DFT results

Q: What does LC-ωPBE-D3(BJ)/SMD//B3LYP-D4 give for the aqueous cleavage of the Si-C bond of Si(OH)3-CH2SiH3 (a cluster model of SiC or SiCO) by water (6 further explicit waters, in pure water, associative path) (remark: this method missed its lab check; in ωB97M-V/SMD it lies below a neighboring minimum, so is no barrier from that side)?
A: The free energy of the Si–O bond-forming transition state TS1 relative to the isolated reactants at 25 °C is 67.5 kJ mol⁻¹.